Simulation summary

r²SCAN gives migration of the S_O–V_O pair in monoclinic hafnium(IV) oxide in P2₁/c (path: the lowest for long-range travel within one plane, charge 0) (remark: a rival form or path lies close; not checked against measurements) a ΔV_m (> 0 if the migration barrier rises under compression) of 4.6 Å³, a dE_m/dε for in-plane biaxial strain, (001) plane (ε > 0 in tension) of -98 meV/% and a strain derivative of the migration barrier for uniaxial stress along [100] (tensile strain positive) of -59 meV/%.

RPBE predicts that Ge migration by the vacancy mechanism in MnP-type NiSi in Pnma (path: the lowest for long-range travel along one line, on Ni's site, paired with a vacancy of Ni) (remark: a rival form or path lies close; not checked against measurements) has a ΔV_m (> 0 if the migration barrier rises under compression) of 7.7 Å³, a dE_m/dε for in-plane biaxial strain, (001) plane (ε > 0 in tension) of -52 meV/% and a strain derivative of the migration barrier for uniaxial stress along [100] (tensile strain positive) of -26 meV/%.